Compound	Symmetry	System	Method	Remark	Result
O-site N dopant in amorphous InGaZnO (In/Ga/Zn = 5/1/6)	-	nearest neighbors of the original O atom: Zn (1.99 Å), In (2.05 Å), Zn (2.12 Å), In (2.31 Å), EF = EC, vs. ½N2 and ½O2	DFT-HSE06	a learned potential made the glass; not checked against measurements, and a related check on crystals missed; one site in one model	ΔEf (charge +1) 5.57 eV; ΔEf (charge -1) 4.41 eV
breakup of the free diatomic anion AgI⁻ into Ag⁻ and a neutral iodine atom	-	-	ωB97M-V//ωB97X-D3(BJ)	not checked against measurements; includes a large, rough spin-orbit shift	E_diss at 0 K 2.83 eV
SiO2 on Si(110)	-	interstitial H (charge +1; 1.4 Å into the Si from the interface; nearest its centre are H at 0.0 Å, Si at 1.6 Å and Si at 1.6 Å) in a stack	PBEsol on HSE06 geometries	atoms' shifts narrowly missed their lab check; one small model of the interface	defect-induced Si 2p BE shift without final-state effects (one atom 1.6 Å from the defect center, lower signed value of the 2 site types there) 0.90 eV; defect-induced Si 2p core-level binding energy shift (initial-state approximation, single atom at 1.6 Å from the defect centre, higher-valued of 2 groups there) 1.04 eV; initial-state O 1s XPS shift produced by the defect at a single atomic site 2.5 Å from its center 0.62 eV; initial-state Si 2p XPS shift produced by the defect at a single atomic site 3.0 Å from its center 0.38 eV; initial-state Si 2p XPS shift produced by the defect at a single atomic site 3.1 Å from its center 0.39 eV; defect-induced Si 2p core-level binding energy shift (initial-state approximation, mean of 2 atoms at 3.2 Å from the defect centre) 0.47 eV
LuPd2Si2	I4/mmm, no. 139	J ⟂ [1-10] within the (111) surface plane, single crystal, Fuchs-Sondheimer-type diffuse surfaces with p = 0	r2SCAN + a Boltzmann size-effect model	not checked against measurements; its bulk resistivity comes from a calculation that missed its lab check	film resistivity ρ at t = 5 nm, T = 295 K 16.2 μΩ cm; film resistivity ρ at t = 10 nm, T = 295 K 13.3 μΩ cm; film resistivity ρ at t = 20 nm, T = 295 K 11.8 μΩ cm